Simulation summary

| Crystal | Space group | System | Theory | Remark | Result |
|---|---|---|---|---|---|
| LiAuSn | No. 194 | - | WC | - | density of states within about 0.2 eV of the Fermi energy 0.232 states/eV per atom |
| Mo3Co | No. 65 | - | r2SCAN | - | density of states within about 0.2 eV of the Fermi energy 0.685 states/eV per atom; mean Fermi speed 4.474 10⁵ m/s; direction-averaged Drude plasma frequency 6.155 eV; orientation-averaged ρλ product 8.396 10⁻¹⁶ Ω m² |
| CdVPd2 | P4/mmm | - | r2SCAN | - | density of states within about 0.2 eV of the Fermi energy 0.719 states/eV per atom; mean Fermi speed 4.074 10⁵ m/s; direction-averaged Drude plasma frequency 5.037 eV; ω_p (basal plane) 4.914 eV; c-axis unscreened plasma energy 5.276 eV; orientation-averaged ρλ product 9.837 10⁻¹⁶ Ω m² |
| La2Pt3Si | Pmm2 | - | r2SCAN | - | density of states within about 0.2 eV of the Fermi energy 0.537 states/eV per atom; Voigt–Reuss–Hill shear modulus 25.00 GPa; Young's modulus (Voigt–Reuss–Hill average) 69.75 GPa; isotropic Poisson ratio (VRH) 0.395; longitudinal wave velocity of the polycrystalline aggregate 3.614 km s⁻¹; polycrystalline shear wave velocity 1.507 km s⁻¹ |
| Ag2Al | No. 15 | using the Ag2In cell parameters | r2SCAN | - | density of states within about 0.2 eV of the Fermi energy 0.321 states/eV per atom |
| SrScAg5 | No. 119 | - | HSE06 | - | density of states within about 0.2 eV of the Fermi energy 0.404 states/eV per atom |
| Ba2MgCd3Ge4 | C222 | -1% biaxial strain in the (001) plane | r2SCAN-L | doubtful | density of states within about 0.2 eV of the Fermi energy 0.273 states/eV per atom |
| Hf2V2C3N | No. 47 | using the Hf2Ta2C3N cell parameters | MS-PBEl | - | density of states within about 0.2 eV of the Fermi energy 0.393 states/eV per atom |